Calculated properties

ωB97M-V//ωB97X-D3(BJ) predicts that the gas-phase silylation Ga(CH3)3 + Si2H6 → Ga(SiH3)(CH3)2 + SiH3CH3 (remark: not checked against measurements) has a ΔH‡ (298 K, singlet path, vs. separated reactants) of 135.9 kJ/mol.